DFT results

* H in fcc Ir: grain-boundary diffusion, Σ9 (114)[1-10] symmetric tilt: PBEsol (remark: the same calculation in r2SCAN missed its lab check) interstitial H migration energy along [1-10] 0.14 eV, interstitial H migration energy along [22-1] 1.17 eV
* H diffusion along the Σ7 (321)[-111] symmetric tilt grain boundary in bcc Mo: RPBE (remark: the same calculation in r2SCAN missed its lab check) interstitial H migration energy along [-111] 0.17 eV, interstitial H migration energy along [1-45] 0.94 eV